Calculated properties

PBE predicts that NbC (P-6m2, No. 187) (constrained to the NbN lattice) has a near-Fermi-level density of states (DOS, window half-width ≈ 0.2 eV) of 0.731 states/eV per atom and a mean Fermi speed of 4.061 10⁵ m/s.